AlGaN₂(101̄0) covered by tantalum diboride; DFT-r2SCAN; interface energy per unit area 1.51 J m-2
Al₀.₉₃₇₅Ga₀.₀₆₂₅As₀.₅Sb₀.₅/gallium antimonide heterostructure (substrate: GaSb(110)); HSE06 with spin–orbit coupling; conduction band discontinuity ΔEc (positive if higher in GaSb) -0.178 eV; valence band discontinuity ΔEv (positive if higher in Al₀.₉₃₇₅Ga₀.₀₆₂₅As₀.₅Sb₀.₅) -0.581 eV; calculated energy gap of Al₀.₉₃₇₅Ga₀.₀₆₂₅As₀.₅Sb₀.₅ 1.352 eV; calculated energy gap of GaSb 0.593 eV
strontium titanate/1L-WS₂ stack; r²SCAN with hybrid band edges (remark: a learned potential made the glass; this method failed its lab check); conduction band offset (CBO, SrTiO₃ relative to WS₂) 2.744 eV; valence band offset (VBO, barrier for holes) 0.913 eV
film of rubidium bromide (100) on gallium phosphide (100); r²SCAN+rVV10; work of separation 0.29 J m-2; minimum distance across the interface d_min 2.60 Å; interface dipole -1.32 eV